Within r²SCAN, YFe2B2 (I4/mmm) (remark: the magnetic order is undecided) is found to have a largest local moment of 1.71 μ_B, a spontaneous magnetization of 0.58 T, a magnitude of the spin polarisation of the Fermi-level density of states of 3 % and a FM stabilisation energy against the most favourable competing order of 1 meV per magnetic atom.
calcium ferrate(VI) (I41/a) was studied in r2SCAN+U, where its shear modulus μ equals 35 GPa and its Young's modulus equals 94 GPa.